[r2SCAN+rVV10] OH-terminated α-cristobalite SiO₂(101) with 4.9 OH nm⁻² as single silanols, reaction O-Mg(C5H5)* + H2O2 → O-Mg(OOH)* + CpH (co-reactant's ligand exchange; following O-H* + MgCp2 → O-Mg(C5H5)* + CpH; the grafted Mg is bonded to one O and one OH of the surface), cell area 1.63 nm² (remark: not checked against measurements): adsorption energy before reaction (negative if bound) = -0.97 eV, reaction energy (from the separated reactants to the separated products) = -0.25 eV, reaction energy (from the separated reactants to the adsorbed products, before desorption) = -0.99 eV, desorption energy of the gaseous product = 0.74 eV